Within r²SCAN+rVV10//rev-vdW-DF2, adsorbed Mo(C₆H₆)₂ on Mo(111) (remark: the same calculation in rev-vdW-DF2 missed its lab check on binding energies) is found to have a harmonic free energy of adsorption at 10 Pa and 300 °C of -0.29 eV and a harmonic free energy of adsorption at 10 Pa and 400 °C of -0.04 eV.
Al(CH3CH(CH2)CH3)2(CH2CHCH2) adsorbed on Al-terminated NiAl(100) was studied in r²SCAN+rVV10//rev-vdW-DF2 (remark: the same calculation in rev-vdW-DF2 missed its lab check on binding energies), where its harmonic free energy of adsorption at 10 Pa and 200 °C equals -1.81 eV, its harmonic free energy of adsorption at 10 Pa and 300 °C equals -1.49 eV and its harmonic free energy of adsorption at 10 Pa and 400 °C equals -1.17 eV.
Within r²SCAN+rVV10//rev-vdW-DF2, O2 adsorbed on Rh(100) (remark: the same calculation in rev-vdW-DF2 missed its lab check on binding energies) is found to have a harmonic free energy of adsorption at 10 Pa and 200 °C of -0.70 eV, a harmonic free energy of adsorption at 10 Pa and 300 °C of -0.46 eV and a harmonic free energy of adsorption at 10 Pa and 400 °C of -0.22 eV.
Al(CH₃O)(CH₃)₂ on Al-terminated D0₂₃-ZrAl₃(110) was studied in r²SCAN+rVV10//rev-vdW-DF2 (remark: the same calculation in rev-vdW-DF2 missed its lab check on binding energies; some starts fell apart, so it may be short-lived), where its harmonic free energy of adsorption at 10 Pa and 200 °C equals -0.70 eV, its harmonic free energy of adsorption at 10 Pa and 300 °C equals -0.40 eV and its harmonic free energy of adsorption at 10 Pa and 400 °C equals -0.11 eV.
Within r²SCAN+rVV10//rev-vdW-DF2, AlH2Cp adsorbed on Al/Cu-terminated η2-CuAl(001) (axes b < c < a) (remark: the same calculation in rev-vdW-DF2 missed its lab check on binding energies) is found to have a harmonic free energy of adsorption at 10 Pa and 200 °C of -1.03 eV, a harmonic free energy of adsorption at 10 Pa and 300 °C of -0.76 eV and a harmonic free energy of adsorption at 10 Pa and 400 °C of -0.49 eV.
NH₃ on the θ-CuAl₂(101) surface terminated by Al and Cu was studied in RPBE//rev-vdW-DF2 (remark: the same calculation in rev-vdW-DF2 missed its lab check on binding energies), where its harmonic free energy of adsorption at 10 Pa and 200 °C equals 0.64 eV, its harmonic free energy of adsorption at 10 Pa and 300 °C equals 0.86 eV and its harmonic free energy of adsorption at 10 Pa and 400 °C equals 1.08 eV.
Within r²SCAN+rVV10//rev-vdW-DF2, HI on Al-terminated Ni₂Al₃(101̄1) (remark: the same calculation in rev-vdW-DF2 missed its lab check on binding energies; some starts fell apart, so it may be short-lived) is found to have a harmonic free energy of adsorption at 10 Pa and 200 °C of 0.63 eV, a harmonic free energy of adsorption at 10 Pa and 300 °C of 0.85 eV and a harmonic free energy of adsorption at 10 Pa and 400 °C of 1.05 eV.
Zr(CH3O)(MeCp)2(CH3) adsorbed on Si-terminated ZrSi2(021) (axes c < a < b) was studied in optB88-vdW//rev-vdW-DF2 (remark: the same calculation in rev-vdW-DF2 missed its lab check on binding energies), where its harmonic free energy of adsorption at 10 Pa and 200 °C equals 0.06 eV, its harmonic free energy of adsorption at 10 Pa and 300 °C equals 0.37 eV and its harmonic free energy of adsorption at 10 Pa and 400 °C equals 0.68 eV.
Within r²SCAN+rVV10//rev-vdW-DF2, Mo(C₆H₆)₂ on Si-terminated Mo₅Si₃(110) (remark: the same calculation in rev-vdW-DF2 missed its lab check on binding energies) is found to have a harmonic free energy of adsorption at 10 Pa and 200 °C of 0.06 eV, a harmonic free energy of adsorption at 10 Pa and 300 °C of 0.30 eV and a harmonic free energy of adsorption at 10 Pa and 400 °C of 0.54 eV.
Within rev-vdW-DF2, cyclo-CH(CH₃)CH₂CH₂CH₂CH₂ adsorbed on Ir(100) (remark: this method missed its lab check on binding energies) is found to have a harmonic free energy of adsorption at 10 Pa and 200 °C of 0.35 eV, a harmonic free energy of adsorption at 10 Pa and 300 °C of 0.61 eV and a harmonic free energy of adsorption at 10 Pa and 400 °C of 0.86 eV.
Ti(N(CH3)2)2Cl2 adsorbed on Si/Ti-terminated C54-TiSi2(131) (axes a < b < c) was studied in rev-vdW-DF2 (remark: this method missed its lab check on binding energies), where its harmonic free energy of adsorption at 10 Pa and 200 °C equals -1.56 eV, its harmonic free energy of adsorption at 10 Pa and 300 °C equals -1.21 eV and its harmonic free energy of adsorption at 10 Pa and 400 °C equals -0.86 eV.